First-principles data

Task: estimate the r²SCAN result for a (100)-oriented surface of Ca₄PbTe₅ (space group I4/mmm) (4.5 Å slab).
Answer: mean distance to the closest neighbouring atom 3.013 Å, separation of the film's two opposite outermost atomic planes 2.963 Å and separation of the closest pair of atoms 2.981 Å

Task: estimate the HSE result for a (010)-oriented surface of Cs₂SnZn₂Te₄ (space group C2/m) (6.7 Å slab).
Answer: mean distance to the closest neighbouring atom 2.859 Å, separation of the film's two opposite outermost atomic planes 7.483 Å and separation of the closest pair of atoms 2.505 Å

Task: estimate the HSE result for a (010)-oriented surface of Cs₂WO₂F₄ (space group C2/m) (6.1 Å slab).
Answer: mean distance to the closest neighbouring atom 2.105 Å, separation of the film's two opposite outermost atomic planes 5.227 Å and separation of the closest pair of atoms 1.801 Å

Task: estimate the HSE result for a (010)-oriented surface of InGaAl₃Sb₅ (space group Cm) (8.8 Å slab).
Answer: mean distance to the closest neighbouring atom 2.672 Å, separation of the film's two opposite outermost atomic planes 7.310 Å and separation of the closest pair of atoms 2.638 Å